DFT results

amorphous InGaZnO4 quenched at 3 K/ps, O atom (bonded to 2 In and 1 Ga; 3.33 Å from the defect) at interstitial H (charge +1; as a hydroxyl; nearest metals Zn at 2.4 Å, Zn at 2.5 Å, In at 2.6 Å, In at 2.8 Å and Ga at 3.3 Å) by DFT-r2SCAN (remark: such values missed their lab check; a learned potential made the glass) => C_Q(¹⁷O) 5.54 MHz, quadrupolar asymmetry 0.35
complexation equilibrium [Cu(H2O)6]²⁺ + C6H4N3⁻ ⇌ [Cu(C6H4N3)(H2O)4]⁺ + 2 H2O in water, ligand, in any protonation state: benzotriazole by r2SCAN-D4/SMD//B3LYP-D4 with 12 explicit outer waters (remark: the same calculation in ωB97M-V/SMD missed its lab check; the method's mean absolute error on like measurements is 1.9 log units) => log10 of the stability constant at 25 °C 7.6
isolated Ir adatom on Ir(111) with 0.25 ML N by DFT-PBEsol (remark: the same calculation in r2SCAN+rVV10 missed its lab check on metal adatoms; the added element's arrangement is assumed) => atomic adsorption energy with respect to the isolated atom (negative means binding) -6.749 eV
HCl-adsorbed Si(100) (θ = 0.8 HCl/nm², clean starting surface: p(2×2), buckled dimers), 1.18 nm² supercell by r2SCAN+rVV10 => avg. Bader partial charge prior to modification, surface Si binding 1 added Cl -0.35 e, mean QTAIM (Bader) atomic charge of surface Si in the modified surface, 1 added Cl attached 0.63 e, d_bb(Si–Si), mean over intact back bonds, before modification, surface Si bonded to 1 added Cl 2.334 angstrom, mean interatomic distance along intact Si–Si back bonds in the modified surface, for surface Si binding 1 added Cl 2.376 angstrom